First-principles data

compound & symmetry & case & method & density [g/cc] & mean nearest-neighbor separation [angstrom] & a [angstrom] & unit cell dimension c [angstrom] \\
\hline
RuAl2B6 & R-3m & R-3m order with 58% unlike pairs & DFT-PBE & 4.722 & 1.933 & 5.218 & 19.68 \\